DFT results

We ran r²SCAN on an α-In2Se3-type monolayer of Ga2Se3 (at -2% biaxial strain, in a form with both metals fourfold, on the polar form's lattice) (remark: not checked against measurements) and found that its total-energy difference E − E(polar) is 54.16 meV per 5-atom cell. When the Ga2S3 analogue of monolayer α-In2Se3 (in a form with sixfold metals and the middle anion off-centre, on the polar form's lattice) is calculated with DFT-LDA (remark: not checked against measurements), the total-energy difference E − E(polar) is 127.86 meV per 5-atom cell. When single-layer α-In2Se3-structured AlInSe3 with atomic planes Se/Al/Se/In/Se from the bottom up (polar form = fourfold metal below, reversed form = fourfold metal above, evaluated at the polar form's lattice) is calculated with GGA-PBEsol (remark: not checked against measurements), the total-energy difference E − E(polar) is 16.20 meV per 5-atom cell and the electrostatic potential jump across the slab, top minus bottom vacuum is 1.442 V.